{"compound": "Rb2K3LiO2Te", "space_group": "Pmm2", "method": "r²SCAN", "mean electron mass [m_e]": 0.44}
{"compound": "HgZn3SeTe3", "space_group": "Amm2", "method": "GGA-PBEsol", "bulk modulus [GPa]": 49}
{"compound": "Ta2VSi2Ge", "space_group": "Cmmm", "method": "GGA-PBEsol", "lowest optical phonon at the zone centre (negative if imaginary) [cm⁻¹]": -97.20}
{"compound": "ZnNi2Cu3", "space_group": "P6/mmm", "method": "PET-OMat-S (machine-learned potential)", "bulk modulus [GPa]": 136}